First-principles data

Crystal  Case  Functional  Remark  Result
one Ta atom on free-standing monolayer 1H-WSe2 with one Se vacancy in the upper face  where it lands from below  r2SCAN+rVV10  -  QB(Ta) 0.72 e; atomic moment of tantalum by Hirshfeld analysis 3.24 μ_B; net spin magnetization 3 μ_B; closest Ta–Se distance 2.65 Å
amorphous Ga2O3  Ga atom (neighbours O at 1.80, 1.83, 1.85 and 1.90 Å; nearest metal Ga at 2.78 Å; 4.29 Å from the defect) at an O vacancy (charge +1; the missing O was bonded to 2 Ga; nearest metals Ga at 1.9 Å, Ga at 2.9 Å, Ga at 3.1 Å, Ga at 3.4 Å and Ga at 3.5 Å)  HSE06 on r2SCAN geometries  not checked against measurements; a learned potential made the glass; this method's Ga and In couplings were 30 to 70% too small in two measured radicals; the isotropic part lacks core polarization; this form is never the stable one in HSE06  Fermi contact term of the ⁶⁹Ga nucleus 25.5 MHz; smallest-magnitude ⁶⁹Ga A-tensor principal value 23.9 MHz; intermediate-magnitude principal value of the ⁶⁹Ga hyperfine tensor 24.6 MHz; ⁶⁹Ga hyperfine tensor eigenvalue of greatest magnitude 28.1 MHz
the reaction CHCH2CCCH* → CH2CCCH* + CH* on Rh(211)  -  rev-vdW-DF2  not checked against measurements  reaction energy relative to isolated adsorbed species, without coadsorbate interactions -0.58 eV
reaction Ir(cod)* → Ir* + cod* on Ir(111)  cod: 1,5-cyclooctadiene  rev-vdW-DF2  this method puts whole depositions too far uphill  reaction energy relative to isolated adsorbed species, without coadsorbate interactions 1.39 eV
slab model of the orthorhombic Pca21 Hf0.5Zr0.5O2 (011) surface (free-standing, 6 cation layers)  [001] polar axis, Hf and Zr on alternating atomic planes, coverage per 37 Å² of 1 OH⁻ (positive face) and 1 H⁺ (negative face)  HSE06 on r2SCAN+rVV10 geometries  not checked against measurements  specific surface energy (mean of both faces, relative to the crystal and free H2O at 0 K) 1.09 J/m2; E − E_ref (ref.: bulk monoclinic P21/c with isolated H2O at 0 K) 493.3 meV per cation; E(parent bulk) − E(monoclinic P21/c bulk) 66.5 meV per cation; H2O uptake energy of the bare film, normalised to the number of charge pairs placed on its faces (negative if favourable) -2.944 eV
t-ZrO2:Ca (P42/nmc) with 3.12% Ca on the cation sublattice and 1.56% charge-compensating V_O on the O sublattice  epitaxially strained to the (001) plane of the polar phase at 0% biaxial strain, in its own lowest-energy orientation, single Zr31CaO63 SQS  r2SCAN+rVV10  -  ρ 5.924 g/cm^3; effective polar phonon frequency 202 cm⁻¹
180° DW on (010) in o-HfO2 (Pca21)  with the tetragonal pattern reversed and the polar layers shifted by half a cell, at -3% biaxial strain across the polar axis  r2SCAN+rVV10  not checked against measurements  ΔP across the domain wall with O confined to its cation tetrahedron 126.9 μC/cm²; dilation across the domain wall 6 pm
dehydrated a-SiO2 (strained, exposed Si sites, 1.4 free OH nm⁻²)  surface Si atom (bonded to 3 O, and to O of the adsorbate; 1.0 Å below the adsorbate-free surface's top heavy atom) beside reacted EtCOOH (split into C3H5O2 (on Si) and H (on O)), θ = 0.69 nm⁻²  r2SCAN on r2SCAN+rVV10 geometries  one small patch, and a learned potential made the glass; the surface is metastable, as it has a lower form; other products may be lower  net Bader charge of the silicon atom in the ground state 3.22 e; Bader charge on core-ionised Si, counting the hole's positive charge 3.45 e